Calculated properties

When PbCuOS (#47) is calculated with DFT (PBE) (remark: doubtful), the DOS within ~0.2 eV of E$_{F}$ is 0.395 states/eV per atom.
We ran DFT (PBE) on TiHfC$_{2}$ (#156) and found that its DOS within ~0.2 eV of E$_{F}$ is 0.106 states/eV per atom.
We ran DFT-LDA on TiIn3O6 (R3) and found that its DOS within ~0.2 eV of E$_{F}$ is 0.334 states/eV per atom, its spin polarization near the Fermi level is 38.64 % and its max. atomic spin moment m$_{s}$ is 0.382 μ_B.
When Mn$_{2}$CuCoGe$_{2}$ (#187) (uniaxial [1-100] strain of +0.8%) is calculated with DFT (PBE), the DOS within ~0.2 eV of E$_{F}$ is 0.719 states/eV per atom, the spin polarization near the Fermi level is -15.57 %, the max. atomic spin moment m$_{s}$ is 2.888 μ_B, the strain energy is 0.337 meV per atom and the tension-positive uniaxial stress is 1.235 GPa.